Computed values

* decomposition step of surface-bound cyclic C(CHCH$_2$)CHCHCHCH to cyclic C(CHCH)CHCHCHCH plus adsorbed H on Co(0001): r2SCAN+rVV10//rev-vdW-DF2 (remark: not checked against measurements) reaction energy (each species adsorbed separately) -0.10 eV
* P2(a) → 2 P(a) over Mo(110): optB88-vdW//rev-vdW-DF2 (remark: not checked against measurements) reaction energy (each species adsorbed separately) -1.40 eV
* bare β-Si3N4(0001), reaction Hf(NEtMe)4 → Hf(NEtMe)3* + NEtMe* (dissociative adsorption), 1.50 nm² cell: RPBE//r2SCAN+rVV10 (remark: not checked against measurements; other bonds change too) reaction energy (from the separated reactants to the product) -1.84 eV
* cleavage of adsorbed CHCHCHCHCHC into adsorbed CHCHCCHCHC and one H adatom on the Si-terminated (021) face of TiSi$_2$ in the C49 structure (lattice constants ordered a < c < b): RPBE//rev-vdW-DF2 (remark: not checked against measurements; the surface itself rearranges) reaction energy (each species adsorbed separately) -0.31 eV